Simulation summary

At the LDA on r2SCAN+rVV10 geometries level, a free-standing (100) slab of cubic (Fm-3m) ZrO2 with 6 cation layers (H2O adsorbed on both faces, 1 per 26 Å² on each) (remark: not checked against measurements) shows a bulk energy of the parent phase with respect to monoclinic P21/c bulk of 94.9 meV per cation.

At the r2SCAN+rVV10 level, an isolated slab with 8 metal-atom layers built from bulk ferroelectric Pca21 HfO2 in the (101) orientation (polar c axis, coverage of 3 HCl per 36 Å² on each face) (remark: not checked against measurements) shows a bulk energy of the parent phase with respect to monoclinic P21/c bulk of 44.8 meV per cation.

At the LDA on r2SCAN+rVV10 geometries level, a free-standing (101) film of 8 cation layers cut from polar orthorhombic (Pca21) Hf0.5Zr0.5O2 (polar axis c, Hf and Zr in alternate planes, with 3 HCl taken up on each face per 37 Å² cell) (remark: not checked against measurements) shows a bulk energy of the parent phase with respect to monoclinic P21/c bulk of 43.3 meV per cation.